First-principles data

Zr8Co2Ru (space group C2/m) by r²SCAN => reflectance (450 nm) 55 %, reflectance (550 nm) 55 %, reflectance (633 nm) 57 %, reflectance (650 nm) 57 %
K₃PS₃ (space group P2₁3) by r²SCAN+rVV10 => theoretical band gap 2.90 eV